Calculated properties

Compound, Symmetry, System, Theory, Remark, Result
HfN, No. 225, "random substitution of hafnium by aluminum, concentration 12% on the hafnium sublattice, 5.8 per 100 sites overall", r²SCAN on PBEsol geometries, -, approximate relative contribution of hafnium to the PDOS at E_F 82 %; approximate relative contribution of nitrogen to the PDOS at E_F 17 %; approximate relative contribution of aluminum to the PDOS at E_F 1 %
CuAl2, I4/mcm, "randomly placed Cu vacancies, 11.9 per 100 lattice sites, or 36% of the Cu sites", r²SCAN on PBEsol geometries, "a cell changed shape, which a film might not allow", approximate relative contribution of copper to the PDOS at E_F 43 %; approximate relative contribution of aluminum to the PDOS at E_F 57 %
Al, No. 225, "random substitution of aluminum by silicon, c = 12.0/100 per lattice site", r²SCAN on PBEsol geometries, -, approximate relative contribution of aluminum to the PDOS at E_F 82 %; approximate relative contribution of silicon to the PDOS at E_F 18 %
ZrN, No. 225, "vacancies created by randomly removing N atoms, concentration 24% on the nitrogen sublattice, 12.0 per 100 sites overall", r²SCAN on PBEsol geometries, -, approximate relative contribution of zirconium to the PDOS at E_F 88 %; approximate relative contribution of nitrogen to the PDOS at E_F 12 %
Al2Lu in the amorphous state, -, from a melt-quench simulation, r²SCAN on PBEsol geometries, a learned potential made the glass, approximate fraction of the projected DOS at the Fermi energy on Al atoms 22 %; approximate fraction of the projected DOS at the Fermi energy on Lu atoms 78 %
amorphous IrSi, -, melt-quenched, r²SCAN on PBEsol geometries, a learned potential made the glass, approximate fraction of the projected DOS at the Fermi energy on Ir atoms 87 %; approximate fraction of the projected DOS at the Fermi energy on Si atoms 13 %
Ru, No. 194, "O atoms randomly occupying interstitial sites, c = 12.0/100 per lattice site", r²SCAN on PBEsol geometries, -, approximate relative contribution of ruthenium to the PDOS at E_F 98 %; approximate relative contribution of oxygen to the PDOS at E_F 2 %
W45B30N25 in the amorphous state, -, from a melt-quench simulation, r²SCAN on PBEsol geometries, some light atoms bonded to each other; a learned potential made the glass, approximate fraction of the projected DOS at the Fermi energy on W atoms 86 %; approximate fraction of the projected DOS at the Fermi energy on B atoms 7 %; approximate fraction of the projected DOS at the Fermi energy on N atoms 7 %